1. Ga-Pb-Sn compound GaPb₂Sn₂ (No. 13): GGA-PBE DOS within ~0.2 eV of EF 0.459 states/eV per atom